{"formula": "MoPt2Ag", "sg": "P4/mmm, no. 123", "xc": "EAM (force field)", "lowest Γ-point phonon frequency excluding acoustic modes (imaginary reported as negative) [cm-1]": 63.21}
{"formula": "InHfZn", "sg": "I4mm, no. 107", "xc": "PET-OMat-S (machine-learned potential)", "heat of formation [eV/atom]": -0.1}
{"formula": "Sr2AuSi", "sg": "Amm2, no. 38", "xc": "MACE-MPA-0 (machine-learned potential)", "Hill shear modulus [GPa]": 19.09, "VRH Young's modulus [GPa]": 49.16, "Hill-averaged Poisson ratio": 0.288, "isotropic aggregate VP [km s⁻¹]": 3.379, "transverse elastic wave velocity in the polycrystal [km s⁻¹]": 1.844, "Debye temperature ΘD from the average sound velocity [K]": 197.9}
{"formula": "Sr6SbAs2Br3", "sg": "C2/m, no. 12", "xc": "optB88-vdW", "electron effective mass m* [m_0]": 0.23}
{"formula": "AsSeF", "sg": "P21/m", "xc": "r2SCAN meta-GGA", "remark": "doubtful", "electron effective mass m* [m_0]": 0.54}
{"formula": "Au2Al3", "sg": "P-3m1, no. 164", "case": "on the lattice of Pt2Al3", "xc": "r²SCAN-L", "average DOS within approximately ±0.2 eV of the Fermi level [states/eV per atom]": 0.233}
{"formula": "YScIn2N4", "sg": "Pmm2, no. 25", "xc": "LAK", "remark": "doubtful: it includes the strain energy of another functional's geometry", "heat of formation [eV/atom]": -0.9}
{"formula": "Ga2Al2As3Sb", "sg": "C2, no. 5", "case": "-3% biaxial strain in the (001) plane", "xc": "GFN1-xTB (tight binding)", "remark": "without LO-TO splitting", "highest optical phonon frequency at Γ [cm-1]": 370}
{"formula": "Ba3MgAg2", "sg": "P4/mmm", "xc": "SG4", "average DOS within approximately ±0.4 eV of the Fermi level [states/eV per atom]": 0.897}
{"formula": "VGa", "sg": "Cmcm, no. 63", "xc": "DFT (PBEsol)", "average volume per atom [Å^3/atom]": 14}
{"formula": "Mg2CdZnTe4", "sg": "P-4m2, no. 115", "case": "+2% biaxial strain in the (110) plane", "xc": "LDA+U", "calculated VBM–CBM gap [eV]": 1.3}
{"formula": "BaZnO2 (barium zinc oxide)", "sg": "Cmcm, no. 63", "case": "+3% biaxial strain in the (010) plane", "xc": "rigid-ion Morse (force field)", "strain energy [meV/atom]": 10.08, "avg. in-plane stress (+ = tension) [GPa]": 3.371}